RPBE gives trigonal AlBN2 (P3m1) (remark: doubtful) a me* of 0.47 m_0. r2SCAN+D3(BJ) gives InAl2As3 (I-4m2) a me* of 0.10 m_0. DFT-PBEsol gives 3C-SiC (F-43m) (+2% uniaxial strain along [001]) a me* of 0.29 m_0. When unstrained SiC (zincblende, F-43m) is measured, the electron mass is 0.31 m_e. DFT-PBEsol gives calcite-type ScBO3 (R-3c) a me* of 1.42 m_0. DFT-PBEsol gives cristobalite-like BPO4 (under biaxial strain of +0.5% in the (001) plane) a me* of 0.58 m_0. DFT-PBEsol predicts that rhombohedral GaBAs2 (R3m) (remark: doubtful: the gap is so narrow that the bands may be inverted) has a me* of 0.33 m_0. DFT-PBE predicts that hawleyite (CdS) (under biaxial strain of -3.6% in the (001) plane) has a me* of 0.12 m_0. When unstrained CdS (P63mc) is measured, the electron mass is 0.2 m_e (at Γ). SCAN gives cubic BeWO4 (F-43m) a me* of 2.81 m_0. mBJ gives GaAlP2 (P3m1) a me* of 0.33 m_0. DFT (LDA) predicts that cubic PbCl2 (Fm-3m) has a me* of 0.43 m_0. r2SCAN+D3(BJ) gives CdCl2-type CdBr2 (R-3m) (+4.5% uniaxial strain along [11-20], other dimensions held) a me* of 0.30 m_0. DFT-PBE gives tetragonal Y2AsPO8 (I-4m2) a me* of 0.66 m_0. DFT-PBEsol gives trigonal ScGaAlN3 (P3m1) a me* of 0.46 m_0. DFT-PBEsol predicts that BeZnSe2 (R3m) (+1.5% biaxial strain in the (0001) plane, other dimensions held) has a me* of 0.15 m_0. DFT-PBE predicts that dolomite CaMgC2O6 (under biaxial strain of -2% in the (0001) plane) (remark: doubtful) has a me* of 1.98 m_0. DFT-PBEsol gives orthorhombic InGaAlP3 (Imm2) (remark: doubtful) a me* of 0.17 m_0. BLYP predicts that trigonal BaAlGeH (P3m1) (under biaxial strain of +1% in the (0001) plane) (remark: doubtful) has a me* of 0.33 m_0. DFT-r2SCAN predicts that zinc-blende BP (F-43m) (-4.5% biaxial strain in the (111) plane) has a me* of 0.34 m_0. In the lab, unstrained BP (zincblende, F-43m) shows an electron mass of 0.67 m_e (300 K). DFT-PBEsol predicts that rhombohedral Ca2AsI (R-3m) (remark: doubtful) has a me* of 0.41 m_0. DFT-PBE gives zinc-blende InP (F-43m) (-2.4% strain applied along the [110] axis) a me* of 0.04 m_0. In the lab, unstrained InP (zincblende, F-43m) shows an electron mass of 0.077 m_e (300 K). DFT-PBEsol predicts that tetragonal ordered Mg0.5Zn0.5O (P4/mmm) (sheared by +1.5% between the [001] and [100] axes) has a me* of 0.24 m_0. DFT-PBEsol gives rock-salt NaF (Fm-3m) (at 4.5 GPa) a me* of 0.55 m_0. DFT-PBEsol gives trigonal ordered Mg0.5Cd0.5Se (P3m1) a me* of 0.12 m_0. DFT (LDA) predicts that GaAlN2 (I-42d) has a me* of 0.25 m_0. revPBE predicts that trigonal GaBNP (P3m1) (under biaxial strain of -1.5% in the (0001) plane) has a me* of 0.24 m_0. PBE+D3(BJ) gives rock-salt CaS (uniaxial strain ∥ [001]: +2.4%, transverse dimensions constant) (remark: doubtful) a me* of 0.42 m_0. TASK predicts that tetragonal Sc2AlN3 (I4/mmm) (uniaxial strain ∥ [001]: +4.5%, transverse dimensions constant) has a me* of 0.29 m_0. DFT (LDA) predicts that monoclinic ordered Sr0.5Ca0.5Mg2Sb2 (C2/m) (remark: doubtful) has a me* of 0.29 m_0. AM05 predicts that wolframite-type ScTaO4 (remark: doubtful) has a me* of 1.52 m_0. DFT (LDA) gives MgZnSe2 (P3m1) (-1% biaxial strain in the (0001) plane) a me* of 0.12 m_0. PBE+D3(BJ) predicts that tetragonal AlB2N3 (I-4m2) has a me* of 0.44 m_0.